compound; symmetry; case; functional; remark; result
K2CdThTeS3; No. 6; -; r²SCAN; -; calculated band gap 1.6 eV
Cd2OSe; No. 62; -; LDA; doubtful: it includes the strain energy of another functional's geometry; energy of formation -0.8 eV per atom
Ag4Pt2GaGe; No. 187; lattice fixed to that of Mg4Pt2GaGe; GGA-PBEsol; -; density of states within about 0.2 eV of the Fermi level 0.429 states/eV per atom
tetragonal lead titanate; -; ε_[110] = +0.75%, uniaxial; TASK; -; calculated smallest direct gap 3.208 eV
BaCuInSn; No. 160; lattice fixed to that of BaPdInSn; TM; -; calculated band gap 0.0 eV
Cd2HgZnTe4; Cm; -; Stillinger-Weber (force field); -; bulk modulus 45 GPa
MgZrZn; No. 129; -; SOGGA11; -; volume 21 Å³ per atom
YPd2In; No. 194; pressure: 9 GPa; HSE; -; lowest optical phonon at the zone centre (negative if imaginary) 64.85 cm⁻¹